Ga2SeS, sheet by LDA → electron affinity 4.13 eV
α-SnO (P4/nmm), sheet, 3 layers by revPBE+D3(BJ) → ionization energy 4.14 eV; vs measured: SnO (P4/nmm): ionisation energy = 4.65 eV (film, p-type, measured in air, photoelectron spectroscopy in air)
trigonal Ag1 In1 Sn1 (P3m1), (112̄0) facet, 8.4 Å film by PBEsol (remark: doubtful) → density of states within about 0.2 eV of the Fermi level 0.477 states/eV per atom
trigonal Pd1 Se1 Te1 (P3m1), (112̄0) facet, 9.8 Å film by PBEsol → mean distance to the nearest neighbour 2.510 Å, distance between the film's outermost nuclei 7.494 Å, shortest distance between two atoms 2.434 Å
2H-tungsten diselenide (P6₃/mmc), Cl at the Se position, 1 in 16 by PET-OMat-S+D3(BJ) (machine-learned potential) → substitution energy 0.30 eV
TiN (titanium mononitride), S at the N position, 25% S by PBEsol → density of states within about 0.4 eV of the Fermi level 0.554 states/eV per atom
zinc-blende GaAs (F-43m), (110) surface, 8.0 Å film by PBEsol → mean distance to the nearest neighbour 2.448 Å, distance between the film's outermost nuclei 6.560 Å, shortest distance between two atoms 2.435 Å
hexagonal C2 Mo1 Si1 (P6₃mc), (112̄0) facet, 4.7 Å film by PBE → mean distance to the nearest neighbour 1.870 Å, distance between the film's outermost nuclei 3.259 Å, shortest distance between two atoms 1.810 Å
pyrite-type rhodium ditelluride, (001) facet, 12.9 Å film by rVV10 → density of states within about 0.2 eV of the Fermi level 0.496 states/eV per atom
rhombohedral As1 In2 P1 (R3m), (112̄0) facet, 4.3 Å film by r²SCAN → ionization energy 5.49 eV
trigonal Al3 Nb1 Ti2 (P3̄m1) by LDA → calculated band gap 0.00 eV
rhombohedral Al1 B1 N2 (R3m), (112̄0) facet, 8.6 Å film by PBEsol (remark: doubtful: it includes the strain energy of another functional's geometry) → surface energy 1.34 J/m2
wurtzite cadmium(II) sulfide, (101̄0) facet, 10.7 Å film by SevenNet-l3i5 (machine-learned potential) → surface energy 0.30 J/m2
monoclinic Cd2 Hg3 Se2 Te3 (Cm), (010) facet, 4.6 Å film by r²SCAN → electron affinity 3.71 eV
rhombohedral Ga1 In1 Te2 (R3̄m), neutral In monovacancy, 28-atom cell by LDA → density of states within about 0.4 eV of the Fermi level 0.360 states/eV per atom
rhombohedral K4 Ni1 Pt1 (R3̄m), (112̄0) facet, 10.7 Å film by PBEsol → surface energy 0.24 J/m2
HfZrTi2Mo2N6 (Pm) by vdW-DF-cx → calculated band gap 0.00 eV
Lu3ScGa2Al2O12 (R3) by SevenNet-0 (machine-learned potential) (remark: doubtful: the cell and its end members may not have kept one structure) → energy of mixing from Lu2GaAlO6 and Sc2GaAlO6 in the R3 structure 2.915 meV/atom
monoclinic As1 Cr1 P1 (C2/m), (100) facet, 10.9 Å film by PBE (remark: doubtful) → density of states within about 0.2 eV of the Fermi level 0.537 states/eV per atom
Ca6CoNiTi2O12 (R32) by CHGNet 0.3.0 (machine-learned potential) → volume 12.3 Å³/atom
InGa3As2Sb2 (Pm) by PBEsol → volume 26.9 Å³/atom
orthorhombic Ag3 Au1 Cu2 In2 (Pmm2) by PET-OMat-S (machine-learned potential) → shear modulus (Hill average) 15.58 GPa, Young's modulus (Hill average) 43.67 GPa, highest zone-centre vibration of the computed cell 185.6 cm⁻¹, energy of mixing from Ag3Cu3In2 and Ag3Au3In2 in the Pmm2 structure 0.465 meV/atom, Poisson's ratio (Hill average) 0.402, longitudinal speed of sound in a polycrystal 3.064 km/s
CoNiGeSi (P4mm), (110) surface, 8.9 Å film by optB88-vdW → work function 4.73 eV
rhombohedral Mg1 N2 Zr1 (R3̄m), (112̄0) facet, 9.7 Å film by PBEsol → ionization energy 3.66 eV